{"compound": "slab of Si(111) whose top-layer atoms are each capped with one H", "system": "etch step (*Si)GeBr3 + H2O(g) → *SiH + GeBr3(OH)(g) (H2O breaking the last Ge-Si back bond), simulation box with 1.15 nm² in-plane area", "method": "HSE06-D3(BJ)//r2SCAN+rVV10", "remark": "r2SCAN+rVV10 missed its lab check on barriers", "activation barrier relative to the adsorbed reactants [eV]": 2.54, "saddle-point energy relative to the separated-reactant asymptote [eV]": 2.30, "reverse activation energy relative to the adsorbed products [eV]": 1.87, "overall activation energy (maximum energy rise from any state to any later state, desorption included) [eV]": 2.54}
{"compound": "a-SiO2 (4.1 Si-CH3/nm²)", "system": "etch step (*O)3Si(CH3) + HF(g) → (*O)3SiF + CH4(g) (HF replacing CH3), surface Si with pre-reaction bonds to O of 1.61, 1.64 and 1.66 Å and to C of 1.84 Å, of which the 1.84 Å one breaks, lateral cell area 1.45 nm²", "method": "HSE06-D3(BJ)//r2SCAN+rVV10 with a ωB97M-V cluster correction", "remark": "r2SCAN+rVV10 missed its lab check on barriers; may include the release of crowding strain; one patch of a glass that a learned potential made; one site of one small amorphous model", "activation barrier relative to the adsorbed reactants [eV]": 2.14, "saddle-point energy relative to the separated-reactant asymptote [eV]": 1.75, "reverse activation energy relative to the adsorbed products [eV]": 3.48}